La3O6Sc (space group P3m1) by revPBE → theoretical lowest direct bandgap 3.584 eV
As3GaIn2 (space group Cmcm) by PET-MAD-S 1.6 (machine-learned potential) (remark: doubtful: it relaxed to a cell whose proportions differ from the given one's by over 8%) → atomic volume 25.6 Å³/atom